Within PBE, In2PAs in P3m1 is found to have a lattice constant a of 4.276 Å, a lattice constant c of 7.029 Å, a density of 5.007 g/cm³, a mean distance to the nearest neighbour of 2.604 Å and a shortest distance between two atoms of 2.586 Å.
Within PBE, a N-for-O substitution (next to 2 Nb) in Ba2ZrNbO6 in P4/mmm, #123 (1 of 24 replaced) is found to have a lattice constant a of 4.180 Å, a lattice constant c of 8.338 Å, a mean distance from the doped site to its 2 nearest neighbours of 2.002 Å and a change in volume per atom of 0.096 %.